DFT results

r2SCAN gives KBi3O4Cl2 in Amm2 a Bader partial charge averaged over K sites of 0.84 e, a Bader partial charge averaged over Bi sites of 1.89 e, a Bader partial charge averaged over O sites of -1.23 e and a Bader partial charge averaged over Cl sites of -0.79 e. r2SCAN gives La2Ni3AlGe4 in P-4m2, no. 115 an average Bader volume of La of 20.8 Å³, an average Bader volume of Ni of 15.0 Å³, an average Bader volume of Al of 8.9 Å³ and an average Bader volume of Ge of 20.4 Å³. r2SCAN predicts that La2Au4GaAl3 in P-4m2, no. 115 has an average Bader volume of La of 22.3 Å³, an average Bader volume of Au of 30.0 Å³, an average Bader volume of Ga of 16.1 Å³ and an average Bader volume of Al of 9.1 Å³. r2SCAN predicts that TiGe in Pnma, no. 62 has an average imaginary part of the interband relative permittivity (800–2500 nm) of 41. r2SCAN predicts that SrScMg2In4 in R-3m, no. 166 has a real part of the dielectric function at 633 nm of -0.42 and an imaginary permittivity ε″ at 633 nm of 24. r2SCAN+U gives SrMnO3 in C2/m, no. 12 an electron DOS effective mass of 3.1 m_e, a conduction-band effective DOS at 300 K of 1.4e+20 cm⁻³, an energy offset of the next same-spin conduction band of 0.05 eV, a hole effective mass mp* of 3.5 m_e, a m*_DOS,h of 5.2 m_e and an effective density of states at the valence band edge at 300 K of 2.9e+20 cm⁻³. r2SCAN predicts that Na4RhPu3S8 in R-3m, no. 166 has a spacing between the uppermost valence band and the next one of like spin of 0.00 eV and a separation of the valence-band edges of the two spin channels of 0.96 eV. r2SCAN gives K3NpV2S6 in C2/m, no. 12 a magnetic moment per atom of 0.7 μB per atom.